First-principles data

* hexagonal SiC (4H, P6₃mc) with 1.3×10²¹ Cd atoms/cm³ occupying 2.78% of the C positions, dopants: neutral and periodic, site: hexagonal, neighbors: 4 Si, lattice: undoped r2SCAN, site symmetry: 3m, SOC: off: LAK on r2SCAN geometries (remark: not checked against measurements; another form is close in energy, and other methods may prefer it) calculated mean energy of the minority-spin Cd p level in the gap above the valence band edge 2.16 eV, calculated E_min − E_VBM of the minority-spin Cd p in-gap band 1.70 eV, calculated top of the minority-spin Cd p level in the gap above the valence band edge 2.78 eV, occupancy of the minority-spin in-gap Cd p level 67 %, on-site Cd contribution to the minority-channel Cd p state in the forbidden gap 29 %